{"compound": "FeTi4Ge2TaO16", "space_group": "C2/m, monoclinic", "method": "PBEsol+U, on the structure from r²SCAN+U", "high-frequency dielectric constant": 6.67}